* alpha-gallium mononitride, Rh-for-Ga substitution, charge 0, spin 1, about C3v symmetry, nucleus: N with 3 Ga at 1.96 Å and 1 Rh at 1.99 Å, 1.99 Å from the atom with the most spin: r2SCAN on HSE06 geometries (remark: in a test radical the isotropic part was over 25% off the all-electron value) isotropic ¹⁴N hyperfine coupling a -0.13 MHz, axial ¹⁴N hyperfine coupling b (A∥ = a + 2b) -1.32 MHz
* 2H-aluminium nitride, complex of a N monovacancy and a Be-for-Al substitution, charge -1, spin 1/2, about Cs symmetry, nucleus: N with 4 Al at 1.86 to 1.94 Å, 4.78 Å from the atom with the most spin, mean of 2 alike: r2SCAN on HSE06 geometries (remark: in a test radical the isotropic part was over 25% off the all-electron value) isotropic ¹⁴N hyperfine coupling a 27.2 MHz, axial ¹⁴N hyperfine coupling b (A∥ = a + 2b) 2.03 MHz
* h-boron nitride, Si-for-B substitution, at the measured lattice, charge 0, spin 1/2, about C3v symmetry, nucleus: N with 2 B at 1.43 Å and 1 Si at 1.69 Å, 1.69 Å from the atom with the most spin, mean of 3 alike: HSE isotropic ¹⁴N hyperfine coupling a 19.4 MHz, axial ¹⁴N hyperfine coupling b (A∥ = a + 2b) 3.48 MHz, quadrupole coupling eQVzz/h of ¹⁴N -1.30 MHz, field-gradient asymmetry η 0.09, net spin on the atom (in its Voronoi cell) 0.065 electrons, net s spin on the atom (in its PAW sphere) 0.007 electrons
* wurtzite zinc monoxide (P63mc, hexagonal), complex of a N-for-O substitution and an Ag-for-Zn substitution, charge -1, spin 1/2, about C3v symmetry, nucleus: N with 3 Zn at 1.92 Å and 1 Ag at 2.14 Å, part of the defect and with the most spin: DD-PBE0 on HSE06 geometries isotropic ¹⁴N hyperfine coupling a 20.6 MHz, axial ¹⁴N hyperfine coupling b (A∥ = a + 2b) 26.9 MHz, quadrupole coupling eQVzz/h of ¹⁴N 4.49 MHz, net spin on the atom (in its Voronoi cell) 0.574 electrons
* diamond-cubic Ge (Fd-3m), N on Ge's site next to Si on Ge's site, at the measured lattice, charge 0, spin 1/2, about Cs symmetry, nucleus: N with 1 Si at 1.80 Å and 2 Ge at 1.99 to 2.00 Å, part of the defect, 3.02 Å from the atom with the most spin: HSE isotropic ¹⁴N hyperfine coupling a 39.8 MHz, axial ¹⁴N hyperfine coupling b (A∥ = a + 2b) 3.42 MHz, quadrupole coupling eQVzz/h of ¹⁴N -3.70 MHz, field-gradient asymmetry η 0.29, net spin on the atom (in its Voronoi cell) 0.094 electrons, net s spin on the atom (in its PAW sphere) 0.013 electrons
* monoclinic zirconium oxide, complex of a N-for-O substitution and a F-for-O substitution, charge -1, spin 1/2, on the O site with 4 Zr at a mean 2.21 Å and the O site with 3 Zr at a mean 2.09 Å, about C1 symmetry, nucleus: N with 4 Zr at 2.11 to 2.22 Å, part of the defect, 4.58 Å from the atom with the most spin: HSE isotropic ¹⁴N hyperfine coupling a 0.12 MHz, axial ¹⁴N hyperfine coupling b (A∥ = a + 2b) 0.06 MHz, quadrupole coupling eQVzz/h of ¹⁴N 0.42 MHz, field-gradient asymmetry η 0.06, net spin on the atom (in its Voronoi cell) 0.001 electrons
* sinoite (disilicon dinitride oxide), complex of an O antisite on the N site and an Al-for-Si substitution, charge +1, spin 1/2, about C1 symmetry, nucleus: N with 2 Si at 1.70 to 1.71 Å and 1 Al at 1.78 Å, 2.87 Å from the atom with the most spin: r2SCAN on HSE06 geometries (remark: in a test radical the isotropic part was over 25% off the all-electron value) isotropic ¹⁴N hyperfine coupling a 7.65 MHz, axial ¹⁴N hyperfine coupling b (A∥ = a + 2b) 3.94 MHz
* beta-trisilicon tetranitride, complex of a Si antisite on the N site and a Ge-for-Si substitution, charge +2, spin 1/2, on the N site with 3 Si at a mean 1.74 Å, about Cs symmetry, nucleus: N with 3 Si at 1.72 to 1.74 Å, 3.99 Å from the atom with the most spin, mean of 2 alike: DD-PBE0 on HSE06 geometries isotropic ¹⁴N hyperfine coupling a 1.70 MHz, axial ¹⁴N hyperfine coupling b (A∥ = a + 2b) 0.59 MHz, quadrupole coupling eQVzz/h of ¹⁴N -2.30 MHz, net spin on the atom (in its Voronoi cell) 0.009 electrons
* θ-aluminium oxide, complex of a N-for-O substitution and a F-for-O substitution, charge -1, spin 1/2, on the O site with 3 Al at a mean 1.83 Å and the O site with 4 Al at a mean 1.93 Å, about C1 symmetry, nucleus: N with 4 Al at 1.81 to 1.91 Å, part of the defect, 4.23 Å from the atom with the most spin: HSE (remark: this charge is never the stable one) isotropic ¹⁴N hyperfine coupling a 2.18 MHz, axial ¹⁴N hyperfine coupling b (A∥ = a + 2b) 0.13 MHz, quadrupole coupling eQVzz/h of ¹⁴N -0.58 MHz, field-gradient asymmetry η 0.46, net spin on the atom (in its Voronoi cell) 0.002 electrons, net s spin on the atom (in its PAW sphere) 0.001 electrons
* baddeleyite-type hafnium dioxide, complex of a N-for-O substitution and an In-for-Hf substitution, charge +3, spin 1/2, on the O site with 3 Hf at a mean 2.08 Å, about C1 symmetry, nucleus: N with 2 O at 1.34 to 1.37 Å and 2 Hf at 2.43 to 2.58 Å, part of the defect and with the most spin: DD-PBE0 on HSE06 geometries isotropic ¹⁴N hyperfine coupling a 39.7 MHz, axial ¹⁴N hyperfine coupling b (A∥ = a + 2b) 40.5 MHz, quadrupole coupling eQVzz/h of ¹⁴N 4.96 MHz, net spin on the atom (in its Voronoi cell) 0.652 electrons
* hexagonal La2O3 (P-3m1), Al on La's site next to N on O's site, charge +2, spin 1/2, on the O site with 4 La at a mean 2.39 Å, about C1 symmetry, nucleus: N with 1 O at 1.37 Å, 1 Al at 1.94 Å and 2 La at 2.65 to 2.88 Å, part of the defect and with the most spin: r2SCAN on HSE06 geometries (remark: in a test radical the isotropic part was over 25% off the all-electron value) isotropic ¹⁴N hyperfine coupling a 47.1 MHz, axial ¹⁴N hyperfine coupling b (A∥ = a + 2b) 34.4 MHz
* zircon-type ZrSiO4, N-for-O substitution, charge +3, spin 1, about C1 symmetry, nucleus: N with 1 O at 1.29 Å and 2 Zr at 2.54 to 2.89 Å, part of the defect and with the most spin: PBEsol on HSE06 geometries (remark: this charge is never the stable one; a lower, rearranged state exists) isotropic ¹⁴N hyperfine coupling a 19.8 MHz, axial ¹⁴N hyperfine coupling b (A∥ = a + 2b) -19.6 MHz, quadrupole coupling eQVzz/h of ¹⁴N 2.66 MHz, net spin on the atom (in its Voronoi cell) 1.388 electrons